{"formula": "CeRuAsO", "sg": "P4/nmm, #129", "xc": "OFR2", "average DOS within approximately ±0.2 eV of the Fermi level [states/eV per atom]": 0.884, "spin polarisation near the Fermi level [%]": 69.31, "maximum spin magnetic moment on a single atom [μB]": 0.622}
{"formula": "Pd7Cu4Ga(10-10) surface", "sg": "P-3m1, #164", "case": "7.3 Å thick layer", "xc": "HSE06", "remark": "doubtful", "average DOS within approximately ±0.2 eV of the Fermi level [states/eV per atom]": 0.274}
{"formula": "PtAg3", "case": "(010)-oriented slab, approximately 8 Å thick, {110} in cubic notation, with copper replacing the outermost silver", "xc": "PBEsol", "average DOS within approximately ±0.2 eV of the Fermi level [states/eV per atom]": 0.419}
{"formula": "TiGa(0 0 1) surface", "sg": "I41/amd, #141", "case": "4.8 Å thick layer", "xc": "PBEsol", "average DOS within approximately ±0.2 eV of the Fermi level [states/eV per atom]": 1.375}
{"formula": "CoNiInSb(0 0 1) surface", "sg": "P21, #4", "case": "15.3 Å thick layer", "xc": "HSE12s+SOC", "average DOS within approximately ±0.2 eV of the Fermi level [states/eV per atom]": 0.317}
{"formula": "GdAl2Si2", "sg": "P-3m1", "case": "(11-20) surface, 8.3 Å film", "xc": "r2SCAN", "average DOS within approximately ±0.2 eV of the Fermi level [states/eV per atom]": 0.380, "spin polarisation near the Fermi level [%]": 16.54, "maximum spin magnetic moment on a single atom [μB]": 6.969}
{"formula": "BaSbAs(11-20) surface", "sg": "P3m1, #156", "case": "9.6 Å thick layer", "xc": "r2SCAN+SOC", "average DOS within approximately ±0.2 eV of the Fermi level [states/eV per atom]": 0.451}
{"formula": "HfRhAs(10-10) surface", "sg": "P-62m, #189", "case": "22.9 Å thick layer", "xc": "HSE06", "average DOS within approximately ±0.2 eV of the Fermi level [states/eV per atom]": 0.284}
{"formula": "Ni4ZnAl3(1 1 0) surface", "sg": "P4/mmm, #123", "case": "6.1 Å thick layer", "xc": "HSE12", "average DOS within approximately ±0.2 eV of the Fermi level [states/eV per atom]": 0.268}
{"formula": "MgScRhZn(1 1 0) surface", "sg": "F-43m, #216", "case": "11.3 Å thick layer", "xc": "LDA", "average DOS within approximately ±0.2 eV of the Fermi level [states/eV per atom]": 0.720}
{"formula": "Ti2Ir(1 0 0) surface", "sg": "I4/mmm, #139", "case": "4.6 Å thick layer", "xc": "r2SCAN", "average DOS within approximately ±0.2 eV of the Fermi level [states/eV per atom]": 1.279}
{"formula": "ScTi3In3(10-11) surface", "sg": "P63/m, #176", "case": "7.8 Å thick layer", "xc": "HSE06", "average DOS within approximately ±0.2 eV of the Fermi level [states/eV per atom]": 0.693}
{"formula": "Sc3SiTe2(0 1 0) surface", "sg": "C2/m, #12", "case": "18.0 Å thick layer", "xc": "HSE12", "average DOS within approximately ±0.2 eV of the Fermi level [states/eV per atom]": 0.315}
{"formula": "TaMn4Al3(1 1 0) surface", "sg": "P4/mmm, #123", "case": "4.2 Å thick layer", "xc": "HISS", "remark": "doubtful", "average DOS within approximately ±0.2 eV of the Fermi level [states/eV per atom]": 0.366, "spin polarisation near the Fermi level [%]": -33.07}
{"formula": "Ta2WS5Se", "sg": "Cm", "case": "sheet, 1 layer", "xc": "r2SCAN+rVV10", "average DOS within approximately ±0.2 eV of the Fermi level [states/eV per atom]": 0.542}
{"formula": "Cu3Si", "case": "(0001) film, about 8 Å thick, with Au for the outermost Cu", "xc": "HSE06", "average DOS within approximately ±0.2 eV of the Fermi level [states/eV per atom]": 0.275}
{"formula": "Sc3Zn4Al2(0 0 1) surface", "sg": "C2/m, #12", "case": "21.8 Å thick layer", "xc": "HSE06", "average DOS within approximately ±0.2 eV of the Fermi level [states/eV per atom]": 0.429}
{"formula": "RbO8(1 0 0) surface", "sg": "C2/m, #12", "case": "7.0 Å thick layer", "xc": "PBEsol", "average DOS within approximately ±0.2 eV of the Fermi level [states/eV per atom]": 0.430}
{"formula": "WAl(0 0 1) surface", "sg": "P4/nmm, #129", "case": "11.6 Å thick layer", "xc": "rev-vdW-DF2", "average DOS within approximately ±0.2 eV of the Fermi level [states/eV per atom]": 0.203}
{"formula": "LaRuSi2(0 1 0) surface", "sg": "P21/m, #11", "case": "4.1 Å thick layer", "xc": "r2SCAN", "remark": "doubtful", "average DOS within approximately ±0.2 eV of the Fermi level [states/eV per atom]": 0.555}
{"formula": "Ti4GaGeN2(11-20) surface", "sg": "P-6m2, #187", "case": "4.5 Å thick layer", "xc": "LDA", "average DOS within approximately ±0.2 eV of the Fermi level [states/eV per atom]": 0.784}
{"formula": "LaRhPdP2", "case": "(100)-oriented slab, ~8 Å thick, indexed on the ordered crystal's axes, outermost La replaced by Y", "xc": "WC", "average DOS within approximately ±0.2 eV of the Fermi level [states/eV per atom]": 0.602}
{"formula": "Ti4In3(10-11) surface", "sg": "P63/m, #176", "case": "7.8 Å thick layer", "xc": "PBEsol", "average DOS within approximately ±0.2 eV of the Fermi level [states/eV per atom]": 1.225}
{"formula": "Pd6Zn2B", "case": "(111) film, about 9 Å thick (on the ordered crystal's own axes), with Pt for the outermost Pd", "xc": "rVV10", "remark": "doubtful", "average DOS within approximately ±0.2 eV of the Fermi level [states/eV per atom]": 0.557}